When a Si-for-As substitution (12-fold site) in Ca2Mg5As3N2 [I4/mmm] (1 in 12) is calculated with PET-OMat-S (machine-learned potential), the substitutional energy is 1.98 eV.